crystal & symmetry & system & method & remark & result \\
\hline
Sc4N2Se3 & C2/m, monoclinic & - & SevenNet-0 (machine-learned potential) & - & Voigt–Reuss–Hill shear modulus 31.00 GPa; Hill Young's modulus EH 80.99 GPa; Poisson's ratio (Voigt–Reuss–Hill average) 0.306; polycrystalline longitudinal sound velocity 5.105 km s⁻¹; aggregate shear-wave velocity VS 2.697 km s⁻¹; Debye temperature derived from elastic moduli 334.9 K \\
Bi4In2CuAu & P3m1, trigonal & - & PET-MAD-S 1.6 (machine-learned potential) & without LO-TO splitting & maximum zone-center phonon frequency (no LO-TO splitting) 139 1/cm \\
ZnCuYGe2 & I4mm, tetragonal & - & r²SCAN & - & DOS within ~0.2 eV of EF 0.267 states/eV per atom \\
C16H24I4CuN2 & C2 & - & rVV10 & - & formation enthalpy -0.22 eV per atom \\
SrAuSe2 & C2/m & - & GGA-PBEsol & - & hole effective mass mh* harmonically averaged over directions 0.599 mₑ \\
MgSrBaH6 & P3m1, trigonal & - & PET-MAD-S 1.6 (machine-learned potential) & - & elastic stiffness coefficient c44 40.05 GPa; Poisson's ratio (Voigt–Reuss–Hill average) 0.173; polycrystalline longitudinal sound velocity 5.130 km s⁻¹; aggregate shear-wave velocity VS 3.224 km s⁻¹; Debye temperature derived from elastic moduli 447.9 K \\
CoPt2Zn & P4mm & - & DFT-LDA & - & M_orb for the most magnetic atomic species 0.042 μB \\
NbLu2NaO6 & R3, rhombohedral & R3-ordered, unlike-pair fraction 75% & HSE & - & energy difference ΔE with respect to the R3 arrangement having 100% dissimilar-atom pairs -9.631 meV/atom \\
Sn2ZrPbO6 & P4mm & at 2.5 GPa & GGA-PBEsol & - & volume 13.7 A^3/atom \\
Hf2TeOH2Br2 & Pm, monoclinic & - & GW (G₀W₀@r2SCAN) & - & strong-absorption onset (α = 10 μm⁻¹) 3.113 eV; reflectivity at 589 nm 20.26 %; RI at 589 nm 2.637; k (589 nm) 0.000; RI at 193 nm 2.599; k (193 nm) 1.660 \\
orthorhombic lanthanum tantalate & - & +3% uniaxial deformation along [100], cell otherwise fixed & r²SCAN & - & effective mass of electrons 1.29 mₑ \\
W3Ti2Ta3 & Immm, orthorhombic & +1.6% [001] uniaxial strain & r²SCAN & - & distance from tungsten to the furthest atom in its first coordination sphere 2.833 Å; average transverse strain -0.485 % \\
CdAuSb & P2_13, cubic & - & BEEF-vdW & - & DOS within ~0.4 eV of EF 0.442 states/eV per atom \\
ordered Sn0.25Si0.75O2 & C2, monoclinic & - & GGA-PBEsol & - & calculated bandgap energy 3.63 eV \\
AlCd2LiSe4 & I-4, tetragonal & - & HSE & - & volume 25.8 A^3/atom \\
PbLa2I2 & R-3m, rhombohedral & - & rev-vdW-DF2 & - & k (193 nm) 1.842 \\